Li2BaGeO4 in I-42m, tetragonal was studied in DFT-HSE06, where its electron effective mass m* equals 0.46 m0.
Within SOGGA, a neutral antimony-on-indium antisite defect (next to 4 Sb) in In3Al3PSb5 in P3m1, trigonal (calculated in a cell of 36 atoms) (remark: doubtful) is found to have a net spin magnetic moment per cell of 0.107 μ_B and a max. atomic spin moment ms of 0.017 μ_B.
The (010) surface of HfW2TiO8 in Imm2 (10.2 Å film) was studied in BEEF-vdW (remark: doubtful: it includes the strain energy of another functional's geometry), where its specific surface energy equals 0.92 J/m^2.
Within BEEF-vdW, Pt2Se3Te in P1 is found to have an electronic density of states near the Fermi level (within about 0.4 eV) of 0.307 states/eV per atom.